Within DFT (r2SCAN), vacancy-mediated migration of Ag in purple gold (space group #225) (on Al's site, paired with a vacancy of Al) is found to have a Bader charge on Ag at the saddle point of -0.22 e, a m_Ag at the TS of 0 Bohr magnetons, a relaxation volume ΔV_rel at the transition state of 5.2 Å3, a shortest Ag-Au interatomic distance at the saddle point of 2.74 Å and a shortest Ag-Al interatomic distance at the saddle point of 2.77 Å.

The band of the Hf-Cl stretch of Cl bonded to Hf (mixed with the motion of the slab's own bonds; 3 modes per cell) at the reacting site after the step Al-O-H* + HfCl4 → Al-O-HfCl3* + HCl (earlier: AlMe3 monomer binds at O-H and loses Me as CH4, then H2O replaces the grafted group's Me with OH, releasing CH4 (twice)) on hydroxylated α-cristobalite SiO2(101) (single silanols, 4.9 OH/nm²) (1.6 nm² cell) was studied in r2SCAN+rVV10 (remark: not checked against measurements; the product may have lower forms; less sure, as it couples to atoms that were held), where its IR intensity per cell from the dynamic dipole normal to the surface equals 36 km/mol.

The band of the Hf-O stretch of O bonded to Hf and Mo (mixed with the Hf-O stretch of OH bonded to three Hf; the lower in wavenumber of 2 such; one mode per cell) at the reacting site after the step O-H* + O-MoO2Cl* → (O)2MoO2* + HCl (earlier: MoO2Cl2 binds at O-H and loses Cl as HCl) on hydroxylated m-HfO2(-111) surface (OH coverage: 2.3 nm⁻² terminal, 2.3 nm⁻² bridging) (1.3 nm² cell) was studied in r2SCAN+rVV10 (remark: other bonds also changed, which the equation doesn't show; the product may have lower forms), where its mean bond length ⟨r⟩ of the stretching bonds equals 2.113 Å and its bond-parallel Cartesian force constant k∥ between the two bonded atoms equals 5.3 eV/Å².

Within ωB97X-D3(BJ), the gas-phase ligand-exchange TS for TaF5 + GeH4 → TaHF4 + GeH3F (singlet path) is found to have a d(Ta–F) of the breaking bond of 2.05 Å, a Ta-F Mayer bond order (breaking bond) of 0.53, a d(Ge–H) of the breaking bond of 1.86 Å, a Ge-H Mayer bond order (breaking bond) of 0.37, a length of the developing tantalum–hydrogen bond of 1.88 Å and a Mayer bond order of the forming Ta-H bond of 0.55.

gaseous AlMe(NMe2)2 (name: bis(dimethylamido)(methyl)aluminium) was studied in binary-encounter-Bethe (BEB) theory on G0W0 levels//ωB97X-D3(BJ) (remark: not checked against measurements), where its electron energy at the peak of the ionisation cross section equals 71 eV.

The Al–H complex (Al_Si–H_i) in hafnium orthosilicate (space group #141) (charge -1, spin 1/2, about C1 symmetry, nucleus: Hf with 8 O at 2.11 to 2.27 Å, 4.17 Å from the atom with the most spin) was studied in hybrid DFT (HSE06) (remark: this charge is never the stable one; the isotropic part lacks core polarization), where its ¹⁷⁷Hf HFC principal value Aii (lowest in magnitude) equals 10.7 MHz, its intermediate-magnitude principal value of the ¹⁷⁷Hf hyperfine tensor equals 10.7 MHz and its ¹⁷⁷Hf principal hyperfine coupling constant (largest in magnitude) equals 13.3 MHz.

an N vacancy with added H near the interface of Si3N4 on the polar faces of Al0.25Ga0.75N (1.4 Å into the Al0.25Ga0.75N from interface 1, the metal face, (0001), of Al0.25Ga0.75N against Si3N4) was studied in hybrid DFT (HSE06) (remark: one site in one model; the passivant doesn't stay bonded at the defect; its depth differs with its charge; not checked against measurements), where its Eb(H) at constant q = +3 (vs. free H atom, Eb > 0 means bound) equals 3.55 eV, its Eb(H) at constant q = +2 (vs. free H atom, Eb > 0 means bound) equals 4.10 eV, its Eb(H) at constant q = +1 (vs. free H atom, Eb > 0 means bound) equals 1.85 eV, its binding energy with respect to free atomic hydrogen (positive if favorable) for a Fermi level at the Al0.25Ga0.75N valence band edge equals 4.00 eV and its hydrogen binding energy referenced to the isolated atom (Fermi energy at the center of the Al0.25Ga0.75N bandgap, positive if favorable) equals 2.79 eV.

Within B3LYP-D4/C-PCM, the first transition state in the aqueous cleavage of the Ge-N bond of Ge(OH)3-NHGeH3 (a cluster model of germanium oxynitride) by water (3 further explicit waters, in pure water, associative path; at this point: Ge-O forms and 2 H transfers) is found to have a germanium–nitrogen separation along the bond to the leaving group of 2.001 Å, an imaginary frequency magnitude of 894 cm-1, a r(Ge–O, forming) of 2.238 Å and an angle between the incoming and leaving groups at the reaction center of 174 deg.

Within DFT (r2SCAN), an O atom (bonded to 3 In and 1 Zn; 3.59 Å from the defect) at an O vacancy (charge +2; the missing O was bonded to 4 In; nearest metals In at 2.4 Å, In at 2.4 Å, In at 2.7 Å, In at 2.9 Å and Zn at 3.6 Å) in non-crystalline In-Zn oxide of metal composition In:Zn = 2:1 (remark: not checked against measurements; a learned potential made the glass; without the cell's charged background, about 0.2 eV higher per unit of positive charge; with the core hole its sign may differ) is found to have an initial-state O 1s core-level binding energy shift relative to the O average in the defect-free film of 0.15 eV and an initial-state contribution to the O 1s binding energy shift, referenced to the same atom with no defect present of 0.32 eV.

Within HISS, O_i near the o-Hf0.5Zr0.5O2(100)/a-SiO2 interface (0.2 Å into the orthorhombic Hf0.5Zr0.5O2 from interface 1, bonded to 1 Hf + 2 Zr at charge +1, bonded to 1 Hf + 2 Zr at charge -2) (remark: one site in one model; a metastable level in HSE06; the defect moves or rebonds away from this site; the same calculation in HSE06 missed its lab check) is found to have an E(0/-1) − Ev, orthorhombic Hf0.5Zr0.5O2 of 3.37 eV and an E(-1/-2) − Ev, orthorhombic Hf0.5Zr0.5O2 of 1.77 eV.

InMe3 adsorbed on GaN(10-10), with one NH2 on each top Ga and one H on each top N (coverage 1.01 per nm², intact) was studied in r2SCAN+rVV10, where its Bader net charge on the adsorbed molecule or its fragments equals -0.09 e and its vacuum level shift upon adsorption equals 0.78 eV.

Within DFT (r2SCAN), the C–H complex (C_P–H_i) in indium(III) phosphide (charge 0, atom: C with 1 H at 1.11 Å and 3 In at 2.22 Å, part of the defect) is found to have a C Bader charge q (ground state) of -0.75 e.

An ordered monolayer of the carboxylic acid C7H6O2 (R-COOH → RCOO* + H*, R = phenyl, H* on a surface anion) on bare rutile TiO2(110) (5.23 molecules per nm², 2 per cell) was studied in BEEF-vdW on rev-vdW-DF2 geometries (remark: not checked against measurements; sensitive to the slab's thickness; not every molecule is bonded to the surface; protons moved, so the layer isn't quite the equation's product), where its per-molecule reaction energy ΔEr (from the uncoated surface and gaseous reactant, ΔEr < 0 favorable) equals -1.16 eV.

Within HSE06 on r2SCAN geometries, a Ga atom (bonded to 5 O; to 4 O without the defect; 3.67 Å from the defect) at interstitial H (charge -1; as H on metal; nearest metals Zn at 1.6 Å, Ga at 1.7 Å, Ga at 3.2 Å, Ga at 3.5 Å and Zn at 3.6 Å) in a-InGaZnO (In:Ga:Zn = 2:3:1) (remark: such values missed their lab check; a learned potential made the glass; usually not the lowest form at this charge) is found to have a ⁷¹Ga NMR quadrupolar coupling parameter C_Q of -10.7 MHz.

Within PBE0-D3(BJ) on r2SCAN+rVV10 geometries, one NH3 molecule in borosilicate glass with four B to 15 Si (modelled as Si30B8O72) (at one cell's bottleneck, in a ring of 7 Si and 7 O atoms, centred 1.27 Å from the nearest atom of the undisturbed glass, closest contact H to O 1.86 Å) (remark: not checked against measurements; the glass is a bond-switching model; a lower path may be missing) is found to have an activation energy of permeability (peak of the lowest-barrier path across the glass, gas-phase reference) of 0.64 eV and a diffusion activation energy ED (maximum along the most favourable pathway through the glass, measured from the most stable site) of 1.70 eV.

The Zr–O complex (Zr_In–O_i) in bixbyite indium sesquioxide (charge -1, C1 symmetry) was studied in PBEsol at r2SCAN's lattice, where its length of the O–Zr bond at the defect center in a supercell of 80 lattice sites with single-k-point sampling equals 2.006 Å.

SiI3CH3(ads) → CH3(ads) + SiI3(ads) on HfSi(210) (Si termination, cell axes b < c < a) was studied in harmonic transition-state theory on r2SCAN+rVV10//rev-vdW-DF2 (remark: the same calculation in rev-vdW-DF2 missed its lab check on barriers; an adsorbate has partly split; it probably has a faster way to split; only an estimate, as no saddle converged), where its base-10 logarithm of the forward reaction rate constant in s⁻¹ at 200 °C equals 4.1, its base-10 logarithm of the forward reaction rate constant in s⁻¹ at 300 °C equals 5.7, its base-10 logarithm of the forward reaction rate constant in s⁻¹ at 400 °C equals 6.9 and its log10 of the reverse rate constant in s⁻¹ at 300 °C, per site at unit coverages equals 7.9.

Within LAK on r2SCAN geometries, an In atom (bonded to 6 O; 3.91 Å from the defect) at interstitial H (charge +1; as a hydroxyl; nearest metals Ga at 2.6 Å, In at 2.6 Å, In at 2.8 Å, In at 3.0 Å and In at 3.3 Å) in a-InGaZnO (In:Ga:Zn = 4:1:1) (remark: such values missed their lab check, which had only other elements; a learned potential made the glass; the structure isn't a minimum in HSE06; includes a lasting rearrangement of the glass) is found to have an indium-115 quadrupolar coupling C_Q of 113 MHz.

a ferroelectric o-phase (Pca21) Hf0.5Zr0.5O2 (111) layer between two grounded Ru (0001) contacts (6 cation planes thick, ordered alloy, hcp Ru strained to fit the film, abrupt single-domain model, polarization counted from cubic fluorite, with Sn in place of all the outermost cations at its top interface) was studied in LDA on r2SCAN+rVV10 geometries (remark: not checked against measurements; such voltages were far off in lab checks, mostly with the wrong sign), where its Vbi at D = 0 (top electron barrier minus bottom) equals 0.37 V.

Within r2SCAN+rVV10//rev-vdW-DF2, solid Fe2(C3H6Se2)(CO)6 (C3H6Se2 has SMILES [Se-]CCC[Se-]) (molecular crystal, space group P21, 2 formula units per primitive cell, an ordered model of a disordered crystal) (remark: the same calculation in rev-vdW-DF2 missed its lab check on differences between like compounds) is found to have an electronic sublimation energy (no vibrational corrections) of 114.8 kJ/mol and a solid-to-gas enthalpy change at 298 K of 110.2 kJ/mol.

Within RPBE, Ru at the coincidence interface of Mo(110) with Ru(0001) (one solute atom per 1.05 nm², matched at 15:16 surface cells, rotated by 24.7°, Ru strained by 3% and 0.9%) (remark: the same calculation in r2SCAN missed its lab check; an idealized interface, with no sites tried inside the Ru) is found to have a Rice-Wang embrittlement energy per solute atom, signed negative for embrittlers and positive for cohesion enhancers, solute ending up on the Ru fracture surface of 0.99 eV.

one Br atom on free-standing monolayer h-BN with a vacancy cluster of one N and its three nearest neighbours was studied in rev-vdW-DF2 on r2SCAN+rVV10 geometries (remark: barely checked against measurements), where its binding energy at the most stable site (relative to the free atom, positive if bound) equals 2.23 eV.

Within DFT (r2SCAN), an O atom (bonded to 2 In and 1 Ga; 3.30 Å from the defect) at an O vacancy (charge +2; the missing O was bonded to 2 In and 1 Ga; nearest metals Ga at 2.2 Å, In at 2.5 Å, Ga at 2.5 Å, In at 2.9 Å and In at 3.5 Å) in amorphous In-Ga oxide (In:Ga = 1:2) (remark: such values missed their lab check; a learned potential made the glass) is found to have a ¹⁷O QCC (C_Q) of 3.77 MHz and a ηQ of 0.46.

Within DFT (PBEsol), CoSi2(111) (Si-terminated)/WC-type TaN(0001) (Ta-terminated) CSL interface with Ru in place of Co (one solute atom per 0.86 nm², matched at 7:12 surface cells, rotated by 10.9°, TaN strained by -2.2% and -2.2%) (remark: the same calculation in r2SCAN missed its lab check; an idealized interface, with no sites tried inside the TaN; the conductor would break within itself first) is found to have a ΔW_sep per solute atom (Rice-Wang), solute on the TaN fracture surface, negative for embrittlement of 1.90 eV.

MgZnO2 (Pmc21) with Ce on 12.5% of the Mg sites (2.6×10²¹ cm⁻³) (ordered alloy, periodic array of neutral dopants, at the undoped r2SCAN lattice, no spin-orbit coupling) was studied in HSE06 on r2SCAN geometries (remark: this method missed its lab check), where its electron Drude effective mass equals 0.584 m_e and its bare plasma energy equals 2.50 eV.

hexafluorobutadiene adsorbed on Ge(100)-(2×1), with one OH and one H on each dimer, and every OH on the same side of the row (coverage 0.78 per nm², intact) was studied in r2SCAN+rVV10 (remark: not checked against measurements; at best metastable, as a reacted form is lower in r2SCAN+rVV10), where its E_ads (negative for stable adsorption) equals -0.45 eV.

Within rev-vdW-DF2, Al(CH₃CH(CH₂)CH₃)2Cp/Ni₂Al₃(101̄1) (Al-terminated) (remark: this method missed its lab check on binding energies; an adsorbate's ring lies on the surface, and has nearly left its metal) is found to have a harmonic free energy of adsorption at 10 Pa and 200 °C of -0.56 eV, a harmonic free energy of adsorption at 10 Pa and 300 °C of -0.23 eV and a harmonic free energy of adsorption at 10 Pa and 400 °C of 0.09 eV.

Within PBEsol on r2SCAN geometries, an extra Mg atom in amorphous ZrO2 (charge +2, Fermi level at mid-gap, mean over cells' lowest sites) (remark: not checked against measurements; a learned potential made the glass) is found to have an incorporation energy with respect to bulk Mg of -3.75 eV and a solution energy relative to an isolated Mg atom of -5.46 eV.

Within LDA on r2SCAN+rVV10 geometries, Sc dopant on the Ti sublattice at the (100)-plane 180° domain wall in tetragonal BaTiO3 (with a and b clamped to SrTiO3, charge -1, defect at (0.5, 0.5, 0.5) of the non-polar parent's cell, one defect per 65 Å² of wall, wall moving held flat) (remark: not checked against measurements; may not be converged with the cell's length) is found to have an Eb of the pristine domain wall (same wall area) of 0.378 eV.

Within ωB97M-V/SMD//B3LYP-D4, the Ge-Ge bond of the germanium cluster model GeH(GeH3)(OH)-GeH3 undergoing oxidation by H2O2 plus HCl in aqueous solution (3 further explicit waters, etchant at 1 mol/L, its parts already together, multistep oxidation) (remark: this method missed its lab check; no saddle was found, so a constrained structure stands in for it) is found to have an Eel(TS1, Ge-O formation) − Eel(separated reactants) of -29.9 kJ/mol.

The reaction Na-O + HF → Na-F + H-O of one molecule with one Na-O bond in Na2Si2O5 glass (at one 2.23 Å bond picked as typical, with the attacked Na bonded to 5 O, and the leaving O to 1 Si and 3 Na at angles of 97°, 97° and 134° to the bond, in the product) was studied in r2SCAN+rVV10 (remark: a learned potential made the glass; other bonds change too; the molecule falls apart with no barrier; the attacked bond doesn't fully break), where its Bader effective charge of the Na being attacked equals 0.87 e, its QTAIM charge of the leaving O atom equals -1.55 e, its Bader charge of the molecule-derived F equals -0.83 e and its net Bader charge on the transferring H equals 0.67 e.

Within hybrid DFT (HSE06), Al at an interstitial site in beta-gallia (space group #12) (charge +3) is found to have a smallest eigenvalue of the on-site force-constant matrix of Al of 18.5 eV/Å², an on-site force constant of Al along the intermediate principal axis of 22.6 eV/Å² and an on-site IFC of Al (stiffest axis) of 24.3 eV/Å².